Simulation summary

DFT (r2SCAN) run on Sc₂TiVO₆ (R3) (remark: not the ground state; doubtful) finished: electron band mass = 3.19 m_e
PET-MAD-S 1.6 (machine-learned potential) run on Pb₂ZnSSe₂ (Cmc2₁) finished: bulk modulus = 19 GPa